Calculated properties

- Hf2Pt8AlNi5 in C2/m, close pair: PBEsol density of states within about 0.4 eV of the Fermi energy 0.969 states/eV per atom, electron spin polarization in an energy window around EF -7.35 %, total spin magnetic moment of the cell 1.24 Bohr magnetons, largest single-site spin moment (m_max) 0.240 Bohr magnetons
- Ti4AlSiC2 in P-6m2, neutral C_i, 32-atom cell: vdW-DF-cx density of states within about 0.4 eV of the Fermi energy 0.442 states/eV per atom
- Rh in Fm-3m: r2SCAN density of states within about 0.4 eV of the Fermi energy 1.335 states/eV per atom
- TiVO4 in I41md: r2SCAN+D3(BJ) density of states within about 0.4 eV of the Fermi energy 0.259 states/eV per atom, electron spin polarization in an energy window around EF 99.69 %, largest single-site spin moment (m_max) 0.881 Bohr magnetons
- γ′-TaCo3, Be_Co, 4.17% Be: r2SCAN+SOC density of states within about 0.4 eV of the Fermi energy 0.780 states/eV per atom
- HfTa4VC4 in P2/m, B substituting for C (next to 2 Hf, 3 Ta and 1 V), 1 in 16: r2SCAN+D3(BJ)-ATM density of states within about 0.4 eV of the Fermi energy 0.296 states/eV per atom
- CaAg2Si2 in Fmmm: HSE06 density of states within about 0.4 eV of the Fermi energy 0.241 states/eV per atom
- TaNb7N4 in P3m1: HISS density of states within about 0.4 eV of the Fermi energy 0.337 states/eV per atom